Calculations on Si2Cl6/α-cristobalite SiO2(101), single-silanol density 4.9 nm⁻² (molecular adsorption, coverage 0.61 nm⁻²) with r2SCAN+rVV10 yield a shortest adsorbate-surface Cl(ads)···H(surf) contact (non-bonded) of 2.64 Å, a largest change in d(Si–Si) from the free to the adsorbed molecule of 0.032 Å and a largest Δr(Si–Cl) upon adsorption of 0.019 Å. With r2SCAN+rVV10, we obtain for Si(nPr)Cl3 adsorbed on amorphous Si3N4 with 4.3 NH2 and 4.3 NH per nm² (molecular adsorption, coverage 0.86 nm⁻²) (remark: one small patch, and a learned potential made the glass; the surface is metastable, as it has a lower form) a shortest adsorbate-surface Cl(ads)···H(surf) contact (non-bonded) of 2.66 Å and a largest Δr(Si–Cl) upon adsorption of 0.013 Å. Calculations on SiCl4 adsorbed on TiN(111), with a full layer of O in the places of the next N, and H on one O in three (coverage 1.08 per nm², intact) with r2SCAN+rVV10 (remark: an idealized termination) yield a shortest adsorbate-surface Cl(ads)···H(surf) contact (non-bonded) of 2.72 Å and a largest Δr(Si–Cl) upon adsorption of 0.002 Å. Calculations on atomic Cl adsorbed on diamond(111), with one H on each top C atom (adsorbate loading of 1.14 per nm²) with r2SCAN+rVV10 (remark: the gap nearly closes, so it's sensitive to the cell and method) yield a shortest adsorbate-surface Cl(ads)···H(surf) contact (non-bonded) of 2.47 Å. With r2SCAN+rVV10, we obtain for Si2Cl6 adsorbed on H-terminated Si(110), with one H on each top Si atom (molecular adsorption, coverage 0.80 nm⁻²) a shortest adsorbate-surface Cl(ads)···H(surf) contact (non-bonded) of 2.92 Å, a largest change in d(Si–Si) from the free to the adsorbed molecule of 0.029 Å and a largest Δr(Si–Cl) upon adsorption of 0.001 Å. Calculations on TiCl4 adsorbate on 4H-SiC(0001) with a complete Si–OH termination layer (molecular adsorption, coverage 1.02 nm⁻²) with r2SCAN+rVV10 (remark: an idealized termination) yield a shortest adsorbate-surface Cl(ads)···H(surf) contact (non-bonded) of 2.72 Å and a largest Δr(Ti–Cl) upon adsorption of 0.003 Å. Calculations on SiHCl3 on AlN(0001) with the top Al atoms 75% NH2- and 25% NH3-covered (molecular adsorption, coverage 1.00 nm⁻²) with r2SCAN+rVV10 (remark: the slab has an unscreened polarization field) yield a shortest adsorbate-surface Cl(ads)···H(surf) contact (non-bonded) of 2.84 Å, a largest Δr(Si–Cl) upon adsorption of 0.005 Å and a largest Δr(Si–H) upon adsorption of 0.000 Å. Calculations on SiCl4 on amorphous Si2N2O with 1.7 NH2/nm², 3.4 OH/nm² and 3.4 NH/nm² (molecular adsorption, coverage 0.85 nm⁻²) with r2SCAN+rVV10 (remark: one small patch, and a learned potential made the glass; the surface is metastable, as it has a lower form) yield a shortest adsorbate-surface Cl(ads)···H(surf) contact (non-bonded) of 2.72 Å and a largest Δr(Si–Cl) upon adsorption of 0.014 Å.